Simulation summary

According to r2SCAN, AsIrLa (space group I4_1md) (-4.5% uniaxial strain along [100], other dimensions held) has a mean nearest-neighbour distance of 2.671 angstrom, a distance from lanthanum to the closest atom in its first coordination shell of 3.154 angstrom and a maximum first-shell La–neighbour separation r_max of 3.316 angstrom.

At the BEEF-vdW level, CoMn3 (space group P4/nmm) shows a theoretical VBM–CBM gap of 0.0 eV.

According to HSE06, ZrMo2Si3C6 (space group P3m1) has a theoretical VBM–CBM gap of 0.0 eV.

According to PBEsol, CuNb6Ni (space group Pm-3) has a K0 of 190 GPa.

At the MACE-MPA-0 (machine-learned potential) level, Co2CrSn (space group Fm-3m) shows an isotropic shear modulus μ (Hill approximation) of 55.70 GPa, a polycrystalline Young's modulus (Hill) of 149.3 GPa, an elastic modulus C11 of 183.4 GPa, an elastic modulus C12 of 142.2 GPa, an elastic modulus C44 of 105.5 GPa and an isotropic Poisson ratio (VRH) of 0.340.

According to r2SCAN-L, As4B3Ga2N (space group R3m) has a mean density of states in a window of roughly ±0.2 eV centred on EF of 0.068 states/eV per atom.

According to vdW-DF2, AgNb8 (space group I4/mmm) has a mean density of states in a window of roughly ±0.2 eV centred on EF of 1.103 states/eV per atom.

At the LDA (VWN) level, ZrGe2 (space group P4/nmm) (remark: doubtful: it includes the strain energy of another functional's geometry) shows a relative energy E_rel (reference: P6222 structure) of 173.5 meV per atom.

According to HISS, Cu3IrSc4 (space group P4/mmm) has a mean density of states in a window of roughly ±0.4 eV centred on EF of 0.453 states/eV per atom.

At the MACE-MPA-0 (machine-learned potential) level, Eu4MgSr (space group P4/mmm) shows an isotropic shear modulus μ (Hill approximation) of 10.55 GPa, a polycrystalline Young's modulus (Hill) of 25.59 GPa, an elastic modulus C11 of 31.63 GPa, an elastic modulus C12 of 4.10 GPa, an elastic modulus C13 of 11.90 GPa and an elastic modulus C33 of 16.90 GPa.

According to RS-DDH, NiO (space group R-3m) (+0.75% uniaxial strain along [1-100]) has a net magnetic moment μ of 0.0 μB per atom.

At the r2SCAN level, MnPSrZn (space group P4/nmm) shows a theoretical VBM–CBM gap of 0.0 eV.